r2SCAN+rVV10 run on hydrogen-terminated Si(111) surface, reaction SiCl4(g) + H* → SiCl3* + HCl(g) (exchange with a surface group; the two bonds swap partners) at a surface Si atom, slab area 1.15 nm² per cell finished: ZPVE correction to ΔE‡ referenced to the adsorbed reactants = -0.09 eV, ZPE correction to the TS energy (relative to separated reactants) = -0.08 eV, ΔZPE of adsorption prior to reaction = 0.01 eV, ΔZPVE from isolated reactants to isolated products = -0.05 eV